melt-quenched amorphous Nb0.61Ti0.39O2.3 by r²SCAN+rVV10 (remark: a learned potential made the glass) => minimum thermal conductivity κ_min at 300 K from the Cahill model 0.94 W/(m·K), Cahill minimum lattice thermal conductivity κ_min at high temperature 1.1 W/(m·K), longitudinal sound speed cL 5.04 km s⁻¹, transverse sound velocity vt 2.76 km s⁻¹
melt-quenched amorphous Pb0.45Nb0.27Hf0.2Bi0.08O1.65 by r²SCAN+rVV10 (remark: a learned potential made the glass) => minimum thermal conductivity κ_min at 300 K from the Cahill model 0.54 W/(m·K), Cahill minimum lattice thermal conductivity κ_min at high temperature 0.56 W/(m·K), longitudinal sound speed cL 3.18 km s⁻¹, transverse sound velocity vt 1.64 km s⁻¹
melt-quenched amorphous SiNH (atomic ratio Si:N:H = 74:17:9, ρ = 2.413 g/cm³) by r²SCAN+rVV10 (remark: a learned potential made the glass) => minimum thermal conductivity κ_min at 300 K from the Cahill model 1.2 W/(m·K), Cahill minimum lattice thermal conductivity κ_min at high temperature 1.5 W/(m·K), longitudinal sound speed cL 7.86 km s⁻¹, transverse sound velocity vt 4.52 km s⁻¹
melt-quenched amorphous SnInGaOx (Sn:In:Ga = 45:32:23) by r²SCAN+rVV10 (remark: a learned potential made the glass) => minimum thermal conductivity κ_min at 300 K from the Cahill model 0.95 W/(m·K), Cahill minimum lattice thermal conductivity κ_min at high temperature 1.1 W/(m·K), longitudinal sound speed cL 5.07 km s⁻¹, transverse sound velocity vt 2.64 km s⁻¹
melt-quenched amorphous Se0.62S0.3Ga0.08 by r²SCAN+rVV10 (remark: a learned potential made the glass; its conductivities tend to be high) => minimum thermal conductivity κ_min at 300 K from the Cahill model 0.27 W/(m·K), Cahill minimum lattice thermal conductivity κ_min at high temperature 0.27 W/(m·K), longitudinal sound speed cL 2.22 km s⁻¹, transverse sound velocity vt 1.20 km s⁻¹
melt-quenched amorphous Si0.62P0.3Y0.08O2.11 by r²SCAN+rVV10 (remark: a learned potential made the glass) => minimum thermal conductivity κ_min at 300 K from the Cahill model 0.96 W/(m·K), Cahill minimum lattice thermal conductivity κ_min at high temperature 1.1 W/(m·K), longitudinal sound speed cL 5.17 km s⁻¹, transverse sound velocity vt 3.09 km s⁻¹
melt-quenched amorphous Ge0.44S0.23Te0.22Se0.11 by r²SCAN+rVV10 (remark: a learned potential made the glass; its conductivities tend to be high) => minimum thermal conductivity κ_min at 300 K from the Cahill model 0.34 W/(m·K), Cahill minimum lattice thermal conductivity κ_min at high temperature 0.34 W/(m·K), longitudinal sound speed cL 2.70 km s⁻¹, transverse sound velocity vt 1.48 km s⁻¹
amorphous In52Sn28Zn20 oxide by r²SCAN+rVV10 (remark: a learned potential made the glass) => minimum thermal conductivity κ_min at 300 K from the Cahill model 0.92 W/(m·K), Cahill minimum lattice thermal conductivity κ_min at high temperature 1.0 W/(m·K), longitudinal sound speed cL 5.06 km s⁻¹, transverse sound velocity vt 2.56 km s⁻¹
a-ZnO-GeO2-In2O3 (molar ratio 69.8:26:4.2) by r²SCAN+rVV10 (remark: a learned potential made the glass) => minimum thermal conductivity κ_min at 300 K from the Cahill model 0.88 W/(m·K), Cahill minimum lattice thermal conductivity κ_min at high temperature 0.98 W/(m·K), longitudinal sound speed cL 4.77 km s⁻¹, transverse sound velocity vt 2.40 km s⁻¹
melt-quenched amorphous Hf0.53Al0.39Nb0.08O1.85 by r²SCAN+rVV10 (remark: a learned potential made the glass) => minimum thermal conductivity κ_min at 300 K from the Cahill model 1.0 W/(m·K), Cahill minimum lattice thermal conductivity κ_min at high temperature 1.2 W/(m·K), longitudinal sound speed cL 5.21 km s⁻¹, transverse sound velocity vt 2.80 km s⁻¹
melt-quenched amorphous Ge0.5Se0.27Te0.23 by r²SCAN+rVV10 (remark: a learned potential made the glass; its conductivities tend to be high) => minimum thermal conductivity κ_min at 300 K from the Cahill model 0.35 W/(m·K), Cahill minimum lattice thermal conductivity κ_min at high temperature 0.36 W/(m·K), longitudinal sound speed cL 2.79 km s⁻¹, transverse sound velocity vt 1.57 km s⁻¹
melt-quenched amorphous SiCNH (atomic ratio Si:C:N:H = 36:20:28:16, ρ = 2.019 g/cm³) by r²SCAN+rVV10 (remark: a learned potential made the glass) => minimum thermal conductivity κ_min at 300 K from the Cahill model 1.3 W/(m·K), Cahill minimum lattice thermal conductivity κ_min at high temperature 1.7 W/(m·K), longitudinal sound speed cL 7.98 km s⁻¹, transverse sound velocity vt 4.90 km s⁻¹